Computed values

Calculations on the (01-15) surface of Mg2AlCr3S8 (R-3m) with r2SCAN (remark: may be polar) yield a surface energy σ of 0.86 J/m2. Calculations on the (110) surface plane of Sc2TiO5 (Cmcm, no. 63) with r2SCAN yield a valence band maximum below the vacuum level of 6.44 eV.